LAK on r2SCAN geometries predicts that an O atom (bonded to 2 In and 1 Ga; 2.91 Å from the defect) at an O vacancy (charge +2; the missing O was bonded to 3 In and 1 Ga; nearest metals Ga at 2.0 Å, In at 2.3 Å, In at 2.5 Å, In at 2.7 Å and In at 3.3 Å) in a-InGaO (In:Ga = 1:1) (remark: such values missed their lab check; a learned potential made the glass) has a quadrupole coupling C_Q of ¹⁷O of 4.82 MHz.
r2SCAN meta-GGA gives an O atom (bonded to 4 Zn at 1.88 to 2.06 Å) in a-InGaZnO4 at a low density of 4.75 g/cm³ (defect-free, quenched sample 1) (remark: such values missed their lab check; a learned potential made the glass) a quadrupole coupling C_Q of ¹⁷O of -2.22 MHz and a field-gradient asymmetry η of 0.23.
r2SCAN meta-GGA gives an O atom (bonded to 1 In and 3 Zn at 1.95 to 2.25 Å) in a-InZnO (In:Zn = 1:3) (defect-free, quenched sample 2) (remark: such values missed their lab check; a learned potential made the glass) a quadrupole coupling C_Q of ¹⁷O of -1.27 MHz and a field-gradient asymmetry η of 0.83.
LAK on r2SCAN geometries gives an O atom (bonded to 1 In and 3 Zn; 3.24 Å from the defect) at an O vacancy holding one H (charge +1; as H on metal; the missing O was bonded to 1 Ga and 2 Zn; nearest metals Ga at 1.8 Å, Zn at 2.0 Å, Zn at 2.3 Å, Zn at 2.9 Å and Zn at 3.2 Å) in amorphous mixed oxide of indium, gallium and zinc in the atomic proportions 5:1:3 (remark: such values missed their lab check; a learned potential made the glass; the sign means little, as η is near 1) a quadrupole coupling C_Q of ¹⁷O of -4.10 MHz.
HSE06 on r2SCAN geometries gives an O atom (bonded to 2 In and 2 Ga; 3.77 Å from the defect) at an O vacancy holding one H (charge -1; as H on metal; the missing O was bonded to 2 In and 2 Ga; nearest metals Ga at 1.9 Å, Ga at 2.4 Å, In at 2.5 Å, In at 2.6 Å and In at 2.7 Å) in a-InGaO (In:Ga = 1:2) (remark: such values missed their lab check; a learned potential made the glass; metals trap two of the electrons, and in HSE06 such forms are almost never as stable as charge +1) a quadrupole coupling C_Q of ¹⁷O of -2.13 MHz.
r2SCAN meta-GGA gives an O atom (bonded to 3 In and 1 Zn; 2.53 Å from the defect) at interstitial H (charge -1; as H on metal; nearest metals In at 1.8 Å, Zn at 1.9 Å, In at 2.5 Å, In at 2.8 Å and Zn at 2.8 Å) in a-InZnO (In:Zn = 1:1) (remark: such values missed their lab check; a learned potential made the glass; usually not the lowest form at this charge) a quadrupole coupling C_Q of ¹⁷O of 1.16 MHz and a field-gradient asymmetry η of 0.48.
HSE06 on r2SCAN geometries predicts that an O atom (bonded to 1 Ga and 3 Zn; 3.15 Å from the defect) at interstitial H (charge -1; as a hydroxyl; nearest metals Ga at 2.5 Å, In at 2.8 Å, Zn at 2.8 Å, Zn at 3.2 Å and Ga at 3.3 Å) in amorphous mixed oxide of indium, gallium and zinc in the atomic proportions 3:1:2 (remark: such values missed their lab check; a learned potential made the glass; it may ionize in a larger cell; metals trap two of the electrons, and in HSE06 such forms are almost never as stable as charge +1) has a quadrupole coupling C_Q of ¹⁷O of -1.25 MHz.
LAK on r2SCAN geometries gives an O atom (bonded to 2 In, 1 Ga and 1 Zn; 2.52 Å from the defect) at interstitial H (charge -1; as a hydroxyl; nearest metals Zn at 2.3 Å, Ga at 2.4 Å, In at 2.6 Å, In at 2.6 Å and In at 2.9 Å) in amorphous mixed oxide of indium, gallium and zinc in the atomic proportions 10:1:1 (remark: such values missed their lab check; a learned potential made the glass; it may ionize in a larger cell; metals trap two of the electrons, and in HSE06 such forms are almost never as stable as charge +1; includes a lasting rearrangement of the glass) a quadrupole coupling C_Q of ¹⁷O of 3.35 MHz.
r2SCAN meta-GGA predicts that an O atom (bonded to 1 In and 2 Ga; 2.53 Å from the defect) at interstitial H (charge +1; as a hydroxyl; nearest metals Zn at 2.4 Å, Ga at 2.4 Å, In at 2.7 Å, Zn at 3.1 Å and In at 3.1 Å) in amorphous mixed oxide of indium, gallium and zinc in the atomic proportions 1:3:2 (remark: such values missed their lab check; a learned potential made the glass) has a quadrupole coupling C_Q of ¹⁷O of 4.53 MHz and a field-gradient asymmetry η of 0.23.
r2SCAN meta-GGA gives an O atom (bonded to 4 Zn; 3.31 Å from the defect) at an O vacancy holding one H (charge -1; as H on metal; the missing O was bonded to 2 In and 2 Zn; nearest metals Zn at 1.6 Å, In at 1.9 Å, Zn at 2.3 Å, In at 2.8 Å and Zn at 3.5 Å) in amorphous mixed oxide of indium, gallium and zinc in the atomic proportions 1:1:2 (remark: such values missed their lab check; a learned potential made the glass; metals trap two of the electrons, and in HSE06 such forms are almost never as stable as charge +1) a quadrupole coupling C_Q of ¹⁷O of 1.91 MHz and a field-gradient asymmetry η of 0.46.
HSE06 on r2SCAN geometries gives an O atom (bonded to 3 Ga at 1.89 to 2.04 Å) in a-InGaO (In:Ga = 3:1) (defect-free, quenched sample 1) (remark: such values missed their lab check; a learned potential made the glass) a quadrupole coupling C_Q of ¹⁷O of 3.41 MHz.
LAK on r2SCAN geometries predicts that an O atom (bonded to 3 Ga; 4.00 Å from the defect) at an O vacancy holding two H (charge +2; as one H on metal and a hydroxyl; the missing O was bonded to 4 Ga; nearest metals Ga at 1.8 Å, Ga at 2.1 Å, Ga at 2.2 Å, Ga at 2.4 Å and Ga at 3.3 Å) in amorphous Ga2O3 (remark: such values missed their lab check; a learned potential made the glass) has a quadrupole coupling C_Q of ¹⁷O of 5.51 MHz.
HSE06 on r2SCAN geometries predicts that an O atom (bonded to 3 In at 2.06 to 2.16 Å) in amorphous In2O3 (defect-free, quenched sample 3) (remark: such values missed their lab check; a learned potential made the glass) has a quadrupole coupling C_Q of ¹⁷O of -5.24 MHz.
HSE06 on r2SCAN geometries predicts that an O atom (bonded to 2 In, 1 Ga and 1 Zn at 1.87 to 2.38 Å) in amorphous mixed oxide of indium, gallium and zinc in the atomic proportions 4:2:3 (defect-free, quenched sample 2) (remark: such values missed their lab check; a learned potential made the glass) has a quadrupole coupling C_Q of ¹⁷O of -2.51 MHz.
LAK on r2SCAN geometries gives an O atom (bonded to 2 In and 1 Ga; 3.91 Å from the defect) at interstitial H (charge -1; as H on metal; nearest metals Zn at 1.6 Å, Ga at 1.8 Å, In at 3.0 Å, In at 3.2 Å and Zn at 3.3 Å) in amorphous mixed oxide of indium, gallium and zinc in the atomic proportions 2:1:1 (remark: such values missed their lab check; a learned potential made the glass; usually not the lowest form at this charge) a quadrupole coupling C_Q of ¹⁷O of 4.92 MHz.